Calculated properties

With hybrid DFT (HSE06), we obtain for a Ni-for-Al substitution (Ni_Al) in corundum (alumina) (charge 0, spin 1/2, about C1 symmetry, nucleus: Al with 6 O at 1.84 to 1.98 Å, 3.49 Å from the atom with the most spin) (remark: the isotropic part lacks core polarization) a principal ²⁷Al hyperfine value (smallest in size) of 2.27 MHz, a principal ²⁷Al hyperfine value (middle in size) of 2.65 MHz and a principal ²⁷Al hyperfine value (largest in size) of 4.81 MHz.
Calculations on Ca on Al's site next to Zr on Al's site in wurtzite AlN (space group P63mc) (charge +1, spin 1/2, about C1 symmetry, nucleus: Al with 4 N at 1.85 to 1.90 Å, 1.9 Å from the atom with the most spin, the higher in isotropic coupling's size of 2 such) with hybrid DFT (HSE06) (remark: the isotropic part lacks core polarization) yield a principal ²⁷Al hyperfine value (smallest in size) of -26.8 MHz, a principal ²⁷Al hyperfine value (middle in size) of -29.0 MHz and a principal ²⁷Al hyperfine value (largest in size) of -29.7 MHz.